Simulation summary

compound & symmetry & system & functional & remark & result & measured \\
\hline
Ga3Al4P2As5 & R3m & - & DFT (r2SCAN) & - & a 3.970 angstrom; c 68.08 angstrom & - \\
rhombohedral Ba3Cr2S6 & R-3c, rhombohedral & neutral chromium-site vacancy (VCr) (site 2 of 2), 44-atom supercell & hybrid DFT (HSE06) & not the ground state & calculated largest Eg near the Fermi energy 1.584 eV; net μ_spin per cell 18 μ_B; maximum local spin moment 3.035 μ_B & - \\
rhombohedral BaCaRu2O8 & R-3, rhombohedral & - & DFT (PBEsol) & - & maximum local spin moment 0.858 μ_B & - \\
monoclinic Fe4PdPtNi10 & P2/m, monoclinic & - & DFT (r2SCAN) & - & average nearest-neighbor distance around Pd (CN = 12) 2.568 angstrom; average nearest-neighbor distance around Pt (CN = 12) 2.572 angstrom & - \\
Na3Ba3AsSb2 & - & (10-10) surface slab, thickness t ≈ 7 Å (ordered-cell indices) & hybrid DFT (HSE06) & - & calculated VBM–CBM gap 0.72 eV & - \\
Li2ZrF6 & P-31m & (11-20) surface, 5.0 Å film & vdW-DF2 & - & ionization potential 9.13 eV & - \\
Cs4FeO3 & P-1 & neutral Cs vacancy (site 4 of 4), 32-atom cell & HSEsol & - & calculated largest Eg near the Fermi energy 1.597 eV; calculated E_LUMO − E_HOMO 1.597 eV; net μ_spin per cell 15 μ_B; maximum local spin moment 3.405 μ_B & - \\
hexagonal Nb2CuAl3 & P6_3/mmc, hexagonal & - & hybrid DFT (HSE06) & doubtful: it includes the strain energy of another functional's geometry & E_form -0.49 eV atom⁻¹ & - \\
LaRu2AlO6 & Pmn21 & - & DFT (PBEsol) & - & electronic density of states near the Fermi level (within about 0.4 eV) 0.611 states/eV per atom; modulus of rigidity (Hill average) 71.11 GPa; Young's modulus E in the Hill approximation 192.4 GPa; isotropic Poisson ratio (VRH) 0.353; polycrystalline P-wave velocity 6.619 km s⁻¹; speed of sound (shear waves, polycrystal) 3.153 km s⁻¹ & - \\
tetragonal YPt3As & I4mm, tetragonal & (100)-oriented surface, t_film = 10.0 Å & r²SCAN+SOC & - & surface energy 1.48 J/m² & - \\
orthorhombic Cu2SnGeO6 & Pmm2, orthorhombic & - & PBEsol+SOC & doubtful: it includes the strain energy of another functional's geometry & energy relative to the composition-weighted average of CuGeO3 and CuSnO3 in their Pmma forms 45.32 meV atom⁻¹ & - \\
Bi2Fe4SO8 & Pm & close pair & DFT (r2SCAN) & not the ground state & maximum local spin moment 4.019 μ_B & - \\
tetragonal Ba3LaMg10Si6 & I4mm, tetragonal & - & DFT (r2SCAN) & - & mass density 3.228 g cm⁻³; ⟨dNN⟩ 2.824 angstrom; a 6.502 angstrom; c 23.43 angstrom; average nearest-neighbor distance around La (CN = 12) 3.531 angstrom; average nearest-neighbor distance around Ba (CN = 12) 3.525 angstrom & - \\
hexagonal La6IrSn2 & P-62m, hexagonal & - & DFT (r2SCAN) & - & calculated VBM–CBM gap 0.00 eV & - \\
CuInTe2 & Pmn21 & (100) surface, 8.8 Å film & HISS+SOC & doubtful: it includes the strain energy of another functional's geometry & surface energy 0.28 J/m² & - \\
orthorhombic CaMg2S3 & Immm, orthorhombic & - & DFT (r2SCAN) & - & volume 19.5 Å^3/atom & - \\
tetragonal Rh2AgGa2 & P4/mbm, tetragonal & (100)-oriented surface, t_film = 3.5 Å & HSEsol & - & vacuum work function 4.18 eV & - \\
orthorhombic VIr2Al8 & Immm, orthorhombic & (001)-oriented surface, t_film = 16.6 Å & DFT (r2SCAN) & - & surface energy 2.13 J/m² & - \\
tetragonal YZrGe & I4/mmm, tetragonal & aluminum dopant on a germanium site (AlGe), substituted fraction x = 1/10 & DFT (r2SCAN) & - & electronic density of states near the Fermi level (within about 0.4 eV) 0.989 states/eV per atom & - \\
α-quartz GeO2 & P3121 & Cd substituting for Ge, 1 in 9 & optB86b-vdW+U & - & net μ_spin per cell 2 μ_B; maximum local spin moment 0.554 μ_B & - \\
tetragonal vanadium digermanide & I4/mmm, tetragonal & neutral boron interstitial defect (B_i), 27-atom supercell & DFT (PBEsol) & - & electronic density of states near the Fermi level (within about 0.4 eV) 0.416 states/eV per atom & - \\
RbGaPH & P3m1 & (11-20) surface, 3.9 Å film & hybrid DFT (HSE06) & - & film thickness measured between the outermost atomic centers 2.910 angstrom; shortest interatomic distance 1.613 angstrom & - \\
orthorhombic mercury sulfide & Pmmn, orthorhombic & (100)-oriented surface, t_film = 8.4 Å & sX-LDA & - & ionization potential 6.40 eV & HgS (phase not stated): ionisation energy 5.9 eV (photoelectric threshold) \\
tetragonal Fe2Pt2PdNi3 & P4mm, tetragonal & zinc dopant on a nickel site (ZnNi) (next to 4 Fe, 6 Ni and 2 Pd), substituted fraction x = 1/12 & DFT (r2SCAN) & - & electronic density of states near the Fermi level (within about 0.4 eV) 0.659 states/eV per atom; spin polarization near the Fermi level -53.21 %; net μ_spin per cell 38.71 μ_B; maximum local spin moment 3.457 μ_B & - \\